formula	case	theory	remark	result
baddeleyite (ZrO2)	gallium-for-zirconium substitution (GaZr), charge -1, atom: O with 1 Ga at 2.11 Å and 3 Zr at 2.14 to 2.29 Å, 2.1 Å from the defect	r2SCAN meta-GGA	-	Bader charge of O (ground state) -1.35 e; change in the Bader charge of O (from the perfect crystal) 0.01 e
hydrogen-terminated silicon (111) surface with a single hydrogen atom on every outermost silicon atom	ordered monolayer of the alkene C8H8 (Si-H* + R-CH=CH2 → Si-CH2CH2R*, R = phenyl), 5.21 molecules per nm², 2 per cell	BEEF-vdW on rev-vdW-DF2 geometries	this kind of calculation missed its lab check; such changes were mostly too negative	change in work function on coating (the step in the vacuum level, with no band bending) -0.73 eV